{"compound": "TiW4C5", "space_group": "R-3m, no. 166", "system": "without spin polarization", "method": "r2SCAN meta-GGA", "G [GPa]": 254, "Young's modulus [GPa]": 621}
{"compound": "Y11Mg2Ni6", "space_group": "Cm, no. 8", "method": "r2SCAN meta-GGA", "magnetization M [μ_B/atom]": 0.0}